First-principles data

| Formula | Case | Method | Remark | Result |
|---|---|---|---|---|
| Si-terminated PtSi(011) surface with one Si atom at 5.1 Å depth replaced by Ta | shortest axis b, longest axis c | BEEF-vdW on rescaled rev-vdW-DF2 geometries | the same calculation in rev-vdW-DF2 missed its lab check on pure metals | substitution energy (Ta taken from solid Ta, Si returned to solid Si) 1.88 eV |
| B substituting for one Si atom at a depth of 4.4 Å in Co/Si-terminated CoSi(100) | - | RPBE on rescaled rev-vdW-DF2 geometries | the same calculation in rev-vdW-DF2 missed its lab check on pure metals; the clean slab may be magnetic | substitution energy (B taken from gaseous BH3 minus 3/2 H2, Si returned to solid Si) 0.68 eV |
| phosphorus incorporated at one Si lattice site 0.6 Å beneath the Si-terminated (111) surface of TiSi2 (C54) | axis convention a < b < c | rev-vdW-DF2 | this method missed its lab check on pure metals; the clean surface is partly reconstructed | substitution energy (P taken from gaseous PH3 minus 3/2 H2, Si returned to solid Si) -1.07 eV; segregation energy (from the like site 4.4 Å deep, negative if this site is favored) -0.41 eV |
| single As-for-Mo substitution 3.1 Å under the terminating Si plane of tetragonal MoSi2(112) | structural relaxation displaces arsenic from the site | r2SCAN+rVV10 on rescaled rev-vdW-DF2 geometries | the same calculation in rev-vdW-DF2 missed its lab check on pure metals | substitution energy (As taken from gaseous AsH3 minus 3/2 H2, Mo returned to solid Mo) 3.98 eV; segregation energy (from the like site 5.0 Å deep, negative if this site is favored) -0.91 eV |
| single O_Ru defect on a site 0.8 Å under the stepped (10-15) surface of Ru | structural relaxation displaces oxygen from the site | r2SCAN+rVV10 on rescaled rev-vdW-DF2 geometries | the same calculation in rev-vdW-DF2 missed its lab check on pure metals; metastable, as the impurity lies lower away from the site | substitution energy (O taken from gaseous H2O minus H2, Ru returned to solid Ru) 1.34 eV; segregation energy (from the like site 3.9 Å deep, negative if this site is favored) -2.36 eV |
| substitutional Cl at the Ru site 1.3 Å below the Al-terminated RuAl(100) surface | - | r2SCAN+rVV10 on rescaled rev-vdW-DF2 geometries | the same calculation in rev-vdW-DF2 missed its lab check on pure metals; metastable, as the impurity lies over 1 eV lower away from the site | substitution energy (Cl taken from gaseous HCl minus ½ H2, Ru returned to solid Ru) 4.25 eV; segregation energy (from the like site 4.3 Å deep, negative if this site is favored) 0.63 eV |
| Ru in place of one N atom 4.8 Å below the N-terminated ε-TaN(10-11) surface | structural relaxation displaces ruthenium from the site | RPBE on rescaled rev-vdW-DF2 geometries | the same calculation in rev-vdW-DF2 missed its lab check on pure metals | substitution energy (Ru taken from solid Ru, N returned to gaseous NH3 minus 3/2 H2) 6.08 eV |
| molybdenum substituting for a single silicon atom 3.1 Å beneath the nickel-terminated (100) surface of delta-Ni2Si | shortest axis b, longest axis c | r2SCAN+rVV10 on rescaled rev-vdW-DF2 geometries | the same calculation in rev-vdW-DF2 missed its lab check on pure metals; the clean slab may be magnetic | substitution energy (Mo taken from solid Mo, Si returned to solid Si) 3.01 eV |